Simulation summary

compound	case	functional	remark	result
formation of 2 N* from surface-bound N2 on the (0001) facet of Ru with NH already adsorbed at an areal density of 9.8 nm⁻²	1.02 nm² surface supercell	r2SCAN+rVV10//rev-vdW-DF2	the same calculation in rev-vdW-DF2 missed its lab check on clean surfaces' barriers; the barrier may be too high, as the path starts above the reactants' lowest state; the layer rearranges into a higher form than its reference, and a lower one may exist	reverse activation energy relative to the separately adsorbed products 2.19 eV; saddle-point energy with respect to the gaseous reactant 1.97 eV; difference in gas-referenced transition-state energy between the covered and clean surfaces (covered − clean) 1.36 eV
an O vacancy with added NH near the interface of amorphous Al2O3 on amorphous InGa3Zn2O8	0.7 Å into the amorphous Al2O3 from interface 1	HSE06	one site in one model	integrated spin density in charge state +1 1 Bohr magnetons; Hirshfeld spin on the main spin-bearing atom, N, q = +1 0.74 Bohr magnetons
CoCp2 adsorbed on bare AlN(10-10)	coverage 1.08 per nm², reacted: split into CoC10H8 (on Al and N) and 2 × H (on N), 3 Co-C and 2 C-H bonds opened	r2SCAN+rVV10	not checked against measurements; other products may be lower	reactive adsorption energy relative to the gas-phase molecule (negative = exothermic) -3.39 eV
reaction Al(C2H5)3(g) + Rh(CH2CHCH2)(CO)2(g) → RhAl(s) + CH3CHCH2(g) + 3 C2H4(g) + 2 CO(g) + H2(g)	-	ωB97M(2) with measured sublimation enthalpies and rev-vdW-DF2's formation energy of the solid	the same calculation in ωB97M-V missed its lab check	enthalpy change of the reaction at 298 K 0.55 eV
amorphous Si3N4 bearing 4.3 NH2 groups and 4.3 NH groups per square nanometer	surface Si atom (bonded to 4 N, and to N of the adsorbate; 1.7 Å below the adsorbate-free surface's top heavy atom) beside intact adsorbed NH3, surface coverage 0.86 nm⁻²	r2SCAN on r2SCAN+rVV10 geometries	one small patch, and a learned potential made the glass; the surface is metastable, as it has a lower form	net Bader charge of the silicon atom in the ground state 3.06 e; Bader charge of Si with the core hole (hole charge included) 2.88 e
gaseous W(CO)2(NO)⁻	singlet, anion of: dicarbonyl(nitrosyl)tungsten	ωB97X-D3(BJ)	a ground state's spin is unsure	shortest W–C bond length (central atom to ligand) 1.932 angstrom; longest W(center)–C(ligand) distance 1.949 angstrom; W–N distance 1.796 angstrom; C–W–C angle 76 degrees; smallest carbon–tungsten–nitrogen angle 103 degrees; θ_max(C–W–N) 115 degrees
a 3-layer stack of MoSe2 in AbA CaC AbA stacking	sites lettered from the bottom, anions in capitals, in an applied vertical field D/ε0, positive upward, atoms held fixed	HSE06 on r2SCAN+rVV10 geometries	not checked against measurements	out-of-plane electronic polarizability per unit area divided by ε_0 (slope of potential step vs. field) 16.59 angstrom
reaction Al(CH3CH(CH2)CH3)2(N(CH3)2)* → Al(CH3CH(CH2)CH3)(N(CH3)2)* + CH3CH(CH2)CH3* on Al/Sc-terminated Al3Sc(111)	-	optB88-vdW//rev-vdW-DF2	the same calculation in rev-vdW-DF2 missed its lab check	forward barrier Ea,fwd, referenced to the adsorbed reactant 0.55 eV; saddle-point energy with respect to the gaseous reactant -1.57 eV